When the gas-phase ligand-exchange reaction MoF₅ + SiH₂Cl₂ → MoHF₄ + SiHCl₂F is calculated with ωB97X-D3(BJ), the Mo-H distance (new bond in the first product) is 1.65 Å, the Mo-H Mayer bond order (new bond in the first product) is 0.97, the Hirshfeld charge on the Mo in the first product is 0.96 e, the Si-F distance (new bond in the second product) is 1.59 Å, the Si-F Mayer bond order (new bond in the second product) is 1.15 and the Hirshfeld charge on the Si in the second product is 0.43 e.

We ran ωB97X-D3(BJ) on the gas-phase ligand-exchange reaction MoHCl₄ + BH₃ → MoH₂Cl₃ + BH₂Cl and found that its Mo-H distance (new bond in the first product) is 1.64 Å, its Mo-H Mayer bond order (new bond in the first product) is 0.83 and its Hirshfeld charge on the Mo in the first product is 0.56 e.

We ran ωB97X-D3(BJ) on the transition state of the gas-phase reaction MoH2Cp2 + Si(OCH3)(OSiH3)3 → MoH(OSi(OSiH3)3)Cp2 + CH4 (singlet path, step 1 of 2; second reactant: a molecular model of a methoxy group; surface modeled: silica) and found that its Mo-H distance (bond that the reaction breaks) is 1.78 Å, its Mo-H Mayer bond order (bond that the reaction breaks) is 0.53, its C-O distance (bond that the reaction breaks) is 2.00 Å, its C-O Mayer bond order (bond that the reaction breaks) is 0.36, its Mo-O distance (bond that the reaction forms) is 3.53 Å and its Mo-O Mayer bond order (bond that the reaction forms) is 0.09.